r2SCAN meta-GGA predicts that rhombohedral Ca3Mg7Zn2 in R-3m has a V/N of 25.4 Å³/atom.